Simulation summary

Task: estimate the DFT (PBE) result for V2ScKCs2O8 (P3m1, No. 156).
Answer: density 3.840 g/cc, nearest-neighbor distance averaged over all atoms 2.036 Å, unit-cell edge length a 5.926 Å, lattice parameter c 8.244 Å, average nearest-neighbor distance around Cs (CN = 7) 3.218 Å and average nearest-neighbor distance around K (CN = 7) 3.012 Å